Simulation summary

Mg2VI6 (space group P-1), Cl substituting for I (next to 3 Mg), 1 in 24; HSE06+D3(BJ); substitution energy: -0.7 eV
monoclinic Sc$_4$SiAsS$_2$ (space group P2/m), silicon-site aluminum, 1/4 substitution; TM (remark: doubtful: it includes the strain energy of another functional's geometry); substitution energy: 1.8 eV
ZrTiSe4 (space group P2/m), Ga substituting for Ti, 1 in 4; r²SCAN+rVV10; substitution energy: 3.3 eV
monoclinic InAl$_7$P$_4$As$_4$ (space group Pm), phosphorus-site germanium (site 2 of 4), 1/16 substitution; DFT-PBEsol; substitution energy: 2.2 eV
NbSn4S6Se4 (space group P3m1), Bi substituting for Se (site 3 of 4), 1 in 12; DFT-r2SCAN (remark: doubtful: it includes the strain energy of another functional's geometry); substitution energy: 1.5 eV
monoclinic Co$_2$Pd$_3$Ni$_3$ (space group Cm), palladium-site platinum (next to 2 Co, 5 Ni and 5 Pd), 1/9 substitution; DFT-r2SCAN; substitution energy: -0.3 eV
orthorhombic Cd$_2$GeAs$_4$ (space group Pnma), germanium-site gallium, 1/4 substitution; PBEsol+D3 (remark: doubtful: it includes the strain energy of another functional's geometry); substitution energy: -0.2 eV
tetragonal calcium silicon nitride (space group I-42d), silicon-site antimony, 1/16 substitution; MACE-MPA-0 (machine-learned potential); substitution energy: 4.3 eV
tetragonal Cu$_2$NiZnTe$_4$ (space group I-42m), tellurium-site bismuth, 1/16 substitution; DFT-PBEsol; substitution energy: 1.0 eV
TiWMo2Si8 (space group P4/mmm), Fe substituting for Mo, 1 in 8; DFT-r2SCAN; substitution energy: 1.9 eV
1T-zirconium ditelluride, zirconium-site magnesium, 1/9 substitution; OFR2 (remark: doubtful: it includes the strain energy of another functional's geometry); substitution energy: 2.0 eV
Heusler Co$_2$MnGa (space group Fm-3m), manganese-site zinc, 1/8 substitution; PET-OMat-S (machine-learned potential); substitution energy: 0.6 eV
SrMg2AuGa (space group I4mm), Zn substituting for Mg, 1 in 10; DFT-PBEsol; substitution energy: 0.1 eV
alpha-silver aluminate, oxygen-site bromine, 1/14 substitution; vdW-DF2 (remark: doubtful: it includes the strain energy of another functional's geometry); substitution energy: 5.0 eV
trigonal HfV$_3$Al$_2$C$_2$ (space group P3m1), vanadium-site molybdenum (site 3 of 3), 1/12 substitution; DFT-r2SCAN; substitution energy: 0.5 eV
orthorhombic BaPd$_2$Al$_3$ (space group Cmcm), palladium-site gold, 1/8 substitution; DFT-r2SCAN; substitution energy: 0.5 eV